Simulation summary

the study of adsorption in HSE06+D4 (starting from r2SCAN+rVV10's structures) run on ordered AgGaTe1.5Se0.5 (1 0 1) [C2, no. 5] finished: adsorption energy of CO by HSE06+D4 = -0.27 eV